First-principles data

With r²SCAN0, we obtain for Cd2Zn3S3Te2 in R3m, #160 a computed smallest direct gap of 1.508 eV.

With HSE06, we obtain for HgZn5S6 in C222 a computed smallest direct gap of 2.637 eV.

With HSE06, we obtain for BaGeTe2 in R-3m a computed smallest direct gap of 2.205 eV and a hole mass (harmonic mean over directions) of 0.461 m_e.

With r²SCAN50, we obtain for Mg4Ta2O9 in P63/m, #176 a computed smallest direct gap of 9.411 eV.

Calculations on LiIBr2 in P63/mmc, #194 (+2% strain along the [1-100] axis, no transverse cell relaxation) with revPBE0 yield a computed smallest direct gap of 2.586 eV.

With DD-r²SCANH, we obtain for zirconium germanate in I41/amd, #141 (+0.5% equibiaxial strain in (001)) a computed smallest direct gap of 7.400 eV.

Calculations on Ca3NP in P63/mmc, #194 with PBEsol yield a computed smallest direct gap of 0.738 eV.

With PBE0+SOC, we obtain for InGa4Al2P7 in R3m a computed smallest direct gap of 2.842 eV.

With optB88-vdW, we obtain for Al4PAsSb2 in R3m, #160 (+2.4% shear deformation between [1-100] and [11-20]) a computed smallest direct gap of 0.402 eV.

Calculations on MgZn2SSe2 in Imm2, #44 with HSE06 yield a computed smallest direct gap of 2.900 eV.

With WC, we obtain for MgS in P42/mnm a computed smallest direct gap of 3.170 eV.

Calculations on Nowotny–Juza LiCdAs with HSEsol yield a computed smallest direct gap of 0.683 eV.

With LDA, we obtain for Sr2ZnO2Br2 in C2/m (+0.5% biaxial strain in the (100) plane) a computed smallest direct gap of 3.803 eV.

Calculations on BaSr2Al4O9 in R-3m, #166 with HLE17 yield a computed smallest direct gap of 4.769 eV.

Calculations on AlGaN2 in R3m, #160 (-1.6% equibiaxial strain in (0001)) with PBEsol yield a computed smallest direct gap of 2.582 eV.

With r2SCAN, we obtain for InSb2O4Br in P4/mmm a computed smallest direct gap of 2.052 eV.